crystal	case	functional	remark	spin-up minus spin-down electron count in the atom's Voronoi cell [electrons]	p-projected spin magnetization within the atom's PAW sphere [electrons]
baddeleyite-type hafnium dioxide	F$_{\mathrm{O}}$-Mg$_{\mathrm{Hf}}$ pair, charge 0, spin 1/2, on the O site with 3 Hf at a mean 2.08 Å, about C1 symmetry, nucleus: F with 1 Mg at 2.07 Å and 2 Hf at 2.14 to 2.23 Å, part of the defect, 2.72 Å from the atom with the most spin	HSE06	this charge is never the stable one	0.002	0.002